MACE-MPA-0 (machine-learned potential) gives Na₂AgAsSe₄ in I-4 an atomic volume of 27.2 Å^3/atom.